Calculated properties

Compound & Symmetry & Case & Theory & Remark & Result \\
\hline
Cr2Rh3 & I4/mmm & - & PET-OMat-S (machine-learned potential) & - & elastic constant C44 154.4 GPa; Poisson's ratio (Hill average) 0.228; longitudinal speed of sound in a polycrystal 5.782 km/s; transverse speed of sound in a polycrystal 3.431 km/s; elastic Debye temperature 479.2 K \\
RbSc5Te7Se & Cm & - & PET-OMat-S (machine-learned potential) & - & energy of formation -1.3 eV/atom \\
TiSn4S5Se5 & Cm & 2D sheet, 2L & r2SCAN+D3(BJ) & - & mean distance to the nearest neighbour 2.567 Å; height between the outermost atoms 9.360 Å; mean spacing of the layers 6.086 Å \\
KLuO2 & R-3m & (11-20) facet, 5.0 Å slab & HSE06 & - & theoretical band gap 2.8 eV \\
Ag2GaAlSe4 & I-4 & neutral antisite Ag on the Al sublattice, 32-atom supercell & r2SCAN & - & mean outward shift of the defect site's first shell of neighbours 0.163 Å; largest shift of a host atom 0.171 Å \\
Cd3S2Te & Imm2 & (010) facet, 19.3 Å slab & HSE06 & - & mean distance to the nearest neighbour 2.569 Å; distance between the film's outermost nuclei 17.59 Å; shortest distance between two atoms 2.478 Å \\
Ba2RuSnO6 & Fm-3m & neutral Sn interstitial, 30-atom supercell & BLYP & - & density of states within about 0.4 eV of the Fermi level 0.306 states/eV per atom; spin polarisation near the Fermi level -65.64 %; net spin moment of the cell 4 μB; largest spin moment on one atom 1.056 μB \\
Al3PAs2 & Cmc2_1 & - & SevenNet-0 (machine-learned potential) & - & bulk modulus 77 GPa \\
Zr10FeSb5 & C2 & neutral Sb vacancy (next to 2 Fe and 8 Zr), 32-atom cell, from the pure elements & r2SCAN & - & defect formation energy 4.4 eV \\
MgAgCuIn & F-43m & (110) facet, 9.2 Å slab & PBEsol & doubtful: the cells may differ in a second way, such as a distortion that only some of them made, so their differences needn't come from the stated change & work function 4.2 eV \\
MnPtSe4 & P2/m & - & r2SCAN & - & net moment 0.5 μB/atom \\
In4P3Sb & R3m & neutral Sb vacancy, 32-atom cell, from the pure elements & r2SCAN+D3(BJ) & doubtful & defect formation energy 1.8 eV \\